{"compound": "Ce2PH2I", "space_group": "P-3m1", "method": "r2SCAN", "density-of-states mass of conduction electrons [m_0]": 1.7, "effective conduction band density of states (300 K) [cm⁻³]": 5.8e+19, "energy offset of the next same-spin conduction band [eV]": 0.18, "m_dh* [m_0]": 36, "effective density of states for holes at room temperature [cm⁻³]": 5.3e+21, "VB1–VB2 splitting in the spin channel of the VBM [eV]": 0.00}